MnCu4P2 (space group P42/mnm) was studied in r2SCAN+rVV10, where its energy of formation equals -0.16 eV per atom.
C15 LaMg2 (space group Fd-3m) was studied in PBE, where its energy of formation equals -0.13 eV per atom.
Within r2SCAN+rVV10, TlHgCl2 (space group I4/mmm) is found to have an energy of formation of -0.92 eV per atom.
orthorhombic Bi2Se3 (space group Pnma, no. 62) was studied in r2SCAN+D3, where its energy of formation equals -0.43 eV per atom. In the lab, Bi2Se3 (R-3m) shows a formation enthalpy of -0.2901 eV/atom (298 K, thermochemical measurement).
CsAlTe2 (space group C2, no. 5) (no spin) was studied in PBE, where its energy of formation equals -0.80 eV per atom.
Hf2Zr3SnSb3 (space group Cmcm) was studied in r²SCAN, where its energy of formation equals -0.66 eV per atom.
Within r2SCAN+U, Cs2NiO3 (space group Cmcm, no. 63) is found to have an energy of formation of -1.14 eV per atom.
Eu2SiO4 (space group C2/m, no. 12) was studied in r2SCAN+rVV10, where its energy of formation equals -3.28 eV per atom.
Na2AgBiO4 (space group P2/m, no. 10) was studied in r²SCAN, where its energy of formation equals -1.17 eV per atom.
Within PBE, EuIn2 (space group P-3m1, no. 164) is found to have an energy of formation of -0.48 eV per atom.
beta-B2O3 was studied in r2SCAN+rVV10, where its energy of formation equals -2.58 eV per atom. As measured, B2O3 (hexagonal, P3121) has a formation enthalpy of -1272.8 kJ/mol (298 K).
Within r²SCAN, Li2O (space group P63mc, no. 186) is found to have an energy of formation of -1.92 eV per atom. Measurements on Li2O (Fm-3m) find a formation enthalpy of -596.9 kJ/mol (298 K).